DFT results

A fluorine atom occupying an oxygen lattice site (FO) (next to 4 Mg and 2 Zn) in Mg$_5$ZnO$_6$ (C2/m, #12) (site fraction 1/12) was studied in vdW-DF2 (remark: doubtful: it includes the strain energy of another functional's geometry), where its substitution energy equals 1.31 eV.